HSE12+SOC gives CaRuZn2 (P4/mmm, no. 123) (remark: without LO-TO splitting) an ω_max(Γ) of 245 1/cm.
PET-OMat-S (machine-learned potential) predicts that LaCoZn (P-6m2, no. 187) (on the lattice of LaIrZn) (remark: without LO-TO splitting) has an ω_max(Γ) of 175 1/cm.
BEEF-vdW gives TaWCSe2 (P3m1, no. 156) (remark: without LO-TO splitting) an ω_max(Γ) of 620 1/cm.
DFT (r2SCAN) gives ordered LiSrBr0.5Cl2.5 (P1, no. 1) (on the lattice of Li2Ca2BrCl5) (remark: without LO-TO splitting) an ω_max(Γ) of 321 1/cm.
PET-OMat-S (machine-learned potential) predicts that Ga4C3 (R-3m, no. 166) (+1.6% biaxial strain in the (0001) plane) (remark: without LO-TO splitting) has an ω_max(Γ) of 630 1/cm.
hybrid DFT (HSE06) gives Ba2AgSi (R3m, no. 160) (remark: without LO-TO splitting) an ω_max(Γ) of 226 1/cm.
SevenNet-0 (machine-learned potential) predicts that Mn2Ge (P6_3/mmc, no. 194) (+1% biaxial strain in the (0001) plane, other dimensions held) (remark: without LO-TO splitting) has an ω_max(Γ) of 216 1/cm.
DFT (LDA) predicts that krypton (P6_3/mmc, no. 194) (at 2 GPa) (remark: without LO-TO splitting) has an ω_max(Γ) of 102 1/cm.
SevenNet-l3i5 (machine-learned potential) gives Nb4SiC2Sb (P-6m2, no. 187) (remark: without LO-TO splitting) an ω_max(Γ) of 540 1/cm.
PET-OMat-S (machine-learned potential) predicts that Ni7Al (I4/mmm, no. 139) (-1.5% biaxial strain in the (100) plane) (remark: without LO-TO splitting) has an ω_max(Γ) of 341 1/cm.
hybrid DFT (HSE06) predicts that Ca2PtGaO6 (R-3, no. 148) (at 4 GPa) (remark: without LO-TO splitting) has an ω_max(Γ) of 789 1/cm.
DFT-PBEsol gives Ag2Pt3Zn (P4/mmm, no. 123) (remark: without LO-TO splitting) an ω_max(Γ) of 224 1/cm.